First-principles data

We ran r2SCAN on Ru migration by the interstitial mechanism in TiSi2 (space group Cmcm) (axes a < c < b) and found that its magnetic moment of Ru (at the transition state) is 0 μB, its relaxation volume (at the transition state) is 25.5 Å³, its shortest Ru-Si distance (at the transition state) is 2.24 Å and its shortest Ru-Ti distance (at the transition state) is 2.68 Å.